Simulation summary

* MoSb₂ (space group #58), +1.6% biaxial strain in the (001) plane: DFT (PBE) DOS within ~0.2 eV of EF 1.058 states/eV per atom
* TaW₂MoP₄ (space group #25), +2% uniaxial strain along [100]: DFT (PBE) DOS within ~0.2 eV of EF 0.405 states/eV per atom, E_strained − E_unstrained 4.747 meV/atom, applied uniaxial stress (σ > 0 for tension) 5.209 GPa
* CoMnCS (space group #31): optB86b-vdW DOS within ~0.2 eV of EF 0.603 states/eV per atom
* TaCo₂Sn (space group #225): LDA (VWN) (remark: doubtful: the smearing may have much effect on the result) DOS within ~0.2 eV of EF 1.192 states/eV per atom, average band velocity magnitude at EF 1.754 10⁵ m/s, spin polarization around the Fermi energy -47.97 %, maximum local spin moment 0.552 Bohr magnetons